Calculated properties

| crystal | space group | case | theory | remark | result |
|---|---|---|---|---|---|
| MoReS3Se | P2/m, #10 | nanosheet, 3L | rev-vdW-DF2 | - | near-Fermi-level density of states (DOS, window half-width ≈ 0.2 eV) 0.506 states/eV per atom |
| ordered Sn0.25Si1.25Ge0.5C | Pmm2, #25 | arsenic dopant on a carbon site (As_{C}) (site 1 of 4), site fraction 1/16 | hybrid DFT (HSE06) | - | near-Fermi-level density of states (DOS, window half-width ≈ 0.4 eV) 0.078 states/eV per atom |
| WPt4Cu3 | I4/mmm, #139 | - | DFT-PBEsol | - | min. optical phonon freq. at Γ (imag. as negative) 74.45 cm^-1 |
| Ag12Zn3Ga | P4/mmm | neutral Ag vacancy (site 4 of 5), 32-atom cell | optPBE-vdW | - | near-Fermi-level density of states (DOS, window half-width ≈ 0.4 eV) 0.283 states/eV per atom |
| lanthanum cobalt manganite (La2CoMnO6) | R-3, #148 | rhenium dopant on a manganese site (Re_{Mn}), site fraction 1/4 | DFT-PBEsol | doubtful | near-Fermi-level density of states (DOS, window half-width ≈ 0.4 eV) 0.404 states/eV per atom; spin polarisation near the Fermi level -66.74 %; total magnetic moment per cell 17.65 μB; largest atomic spin magnetic moment 2.632 μB |
| Ti3TaAl4 | P4/mmm | - | DFT (r2SCAN) | - | unit-cell edge length a 2.812 Å; lattice parameter c 16.36 Å |
| IrPt3Ni3 | R-3, #148 | - | DFT (r2SCAN) | - | average volume per atom 13.3 Å³ per atom |
| Ti3VC2P2 | P3m1, #156 | (11-20) slab, d_slab = 7.8 Å | WC | - | near-Fermi-level density of states (DOS, window half-width ≈ 0.2 eV) 0.456 states/eV per atom |
| dimagnesium carbide (Mg2C) | Fm-3m, #225 | (111) slab, d_slab = 9.4 Å | GW (G₀W₀@r2SCAN) | - | calculated band-gap energy 1.54 eV |
| KGdS2 | R-3m, #166 | nitrogen dopant on a sulfur site (N_{S}), 3.85% N doping | DFT-PBEsol | - | unit-cell edge length a 4.018 Å; lattice parameter c 21.75 Å; atomic volume change ΔΩ/Ω0 -0.964 % |
| Zr8N2O3 | C2/m, #12 | (110) slab, d_slab = 16.4 Å | HSE03 | - | work function 3.08 eV |
| Ru5Ir4 | I4/mmm | (100) surface, 8.0 Å film | DFT (LDA) | - | calculated band-gap energy 0.00 eV |